Formula & Space group & Functional & Result \\
\hline
tetragonal nickel palladium arsenide NiPdAs & P4/nmm & r2SCAN & average volume per atom 14.1 A^3/atom \\
orthorhombic HfNiIrPt intermetallic & Pmmm & r2SCAN & stiffness coefficient c$_{44}$ 166 GPa; stiffness coefficient c$_{55}$ 145 GPa; stiffness coefficient c$_{66}$ 151 GPa \\
tetragonal Y$_2$CuGa intermetallic & P4/mmm & r2SCAN & CIELAB lightness L* 74; CIE 1976 a* coordinate 0.00; color parameter b* 1; C*$_{ab}$ 1 \\
AlSiP & R3m & r2SCAN & shear modulus G 55.3 GPa; Young's modulus 138 GPa; Poisson's ratio 0.25; density ρ 2.32 g/cm3; bulk modulus −V(∂P/∂V) 90.6 GPa; universal anisotropic index 0.21 \\
orthorhombic Ca$_2$AgAu$_2$ intermetallic & Immm & r2SCAN & bulk modulus 62 GPa \\
CdGa4P4S & R3m & r2SCAN & ab-plane hole mass 0.41 mₑ; m*$_h$,∥c 4.3 mₑ \\
tetragonal hafnium palladium antimonide HfPd$_5$Sb & P4/mmm & r2SCAN & enthalpy of formation -0.67 eV per atom \\
cubic Sr$_{10}$Al$_2$ClF$_{25}$ & Fd$\bar{3}$m & r2SCAN & average Sr Bader charge 1.73 e; average Al Bader charge 2.63 e; average Cl Bader charge -0.83 e; average F Bader charge -0.87 e \\
monoclinic La$_2$GaAl$_2$ intermetallic & C2/m & r2SCAN & stiffness coefficient c$_{44}$ 52.7 GPa; stiffness coefficient c$_{55}$ 25.4 GPa; stiffness coefficient c$_{66}$ 37.1 GPa; stiffness coefficient c$_{15}$ -17.4 GPa; stiffness coefficient c$_{25}$ -1.4 GPa; stiffness coefficient c$_{35}$ -22.2 GPa \\
RbCu2SnF8 & P-1 & r2SCAN+U & modulus of the copper nuclear quadrupole coupling e²Qq/h 36.5 MHz; highest nuclear quadrupole resonance frequency of copper 20.7 MHz; electric field gradient V$_{zz}$ at Sn -2.73 ×10²¹ V/m²; electric field gradient asymmetry η at the tin nucleus 0.65 \\
trigonal hafnium tin chloride HfSnCl$_6$ & P$\bar{3}$1c & r2SCAN+rVV10 & effective mass of electrons 10.00 mₑ \\
triclinic C$_{16}$H$_{15}$N$_3$ & P$\bar{1}$ & r2SCAN+rVV10 & first-neighbor distance r(C–H) 1.08 angstrom; first-neighbor distance r(C–N) 1.32 angstrom; first-neighbor distance r(N–N) 1.35 angstrom; first-neighbor distance r(C–C) 1.39 angstrom \\
Am2Zr7O16 & R-3 & r2SCAN & magnetization M 0.56 μB per atom \\
orthorhombic sodium thallium calcium bromide NaTl$_2$CaBr$_5$ & Cmc2$_1$ & r2SCAN+rVV10 & enthalpy of formation -1.57 eV per atom \\
tetragonal NiAuIn$_4$ intermetallic & P4/mmm & r2SCAN & enthalpy of formation -0.25 eV per atom \\
monoclinic C$_8$H$_3$ClN$_4$S$_4$ & P2$_1$/c & r2SCAN+rVV10 & first-neighbor distance r(C–H) 1.08 angstrom; first-neighbor distance r(N–N) 1.32 angstrom; first-neighbor distance r(C–N) 1.33 angstrom; first-neighbor distance r(C–C) 1.34 angstrom; first-neighbor distance r(C–S) 1.70 angstrom; first-neighbor distance r(C–Cl) 1.71 angstrom \\